First-principles data

With B2GP-PLYP-D3(BJ)//ωB97X-D3(BJ), we obtain for the gas-phase dissociative ionization e⁻ + W(CO)3(N2) → W(CO)3 + N2⁺ + 2 e⁻ (remark: not checked against measurements) a thermochemical threshold energy at 0 K of 16.68 eV.
Calculations on the MoCl₄⁻ + F dissociation channel of electron attachment to an isolated MoFCl₄ molecule with B2GP-PLYP-D3(BJ)//ωB97X-D3(BJ) (remark: not checked against measurements) yield a thermochemical threshold energy at 0 K of 0.71 eV.
Calculations on the gas-phase DI channel e⁻ + CH₂FCF₃ → 2e⁻ + CH₂FCF₂⁺ + F (parent molecule: 1,1,1,2-tetrafluoroethane) with PBE0-D3(BJ)//ωB97X-D3(BJ) yield a thermochemical threshold energy at 0 K of 13.53 eV.
Calculations on the gas-phase dissociative ionization e⁻ + BMe2(OiPr) → BMe2 + OiPr⁺ (rearranged) + 2 e⁻ with ωB97M-V//ωB97X-D3(BJ) (remark: not checked against measurements) yield a thermochemical threshold energy at 0 K of 11.49 eV.
Calculations on the gas-phase dissociative electron attachment e⁻ + La(OMe) → La + OCH3⁻ with B2GP-PLYP-D3(BJ)//ωB97X-D3(BJ) (remark: not checked against measurements; spin-contaminated; an atom's spin-orbit lowering may be too small) yield a thermochemical threshold energy at 0 K of 3.53 eV.
With r2SCAN-D4//ωB97X-D3(BJ), we obtain for the gas-phase reaction e + PtI₄ → PtI₃ + I⁺ + 2e (remark: not checked against measurements; includes a large, rough spin-orbit shift) a thermochemical threshold energy at 0 K of 11.75 eV.
With CCSD(T)//ωB97X-D3(BJ), we obtain for the CH₂F⁻ + Cl dissociation channel of electron attachment to an isolated CH₂FCl molecule (remark: not checked against measurements) a thermochemical threshold energy at 0 K of 3.37 eV.
With B2GP-PLYP-D3(BJ)//ωB97X-D3(BJ), we obtain for the gas-phase dissociative ionization e⁻ + GeHF → GeF + H⁺ + 2 e⁻ (remark: not checked against measurements) a thermochemical threshold energy at 0 K of 16.32 eV.